Calculated properties

monoclinic Ta₂Se₃(101̄) contact to orthorhombic AlInN₂(010) [wurtzite (10-10)] by r2SCAN+rVV10 with HSE06 band edges (remark: this method failed a lab check: a barrier's change between two metals on one substrate) → n-SBH 1.12 eV, p-SBH 1.39 eV
cubic Mo(110) contact to tetragonal Zn₃P₂(001) by r2SCAN+rVV10 with HSE06 band edges (remark: this method failed a lab check: a barrier's change between two metals on one substrate) → n-SBH 1.10 eV, p-SBH 0.0712 eV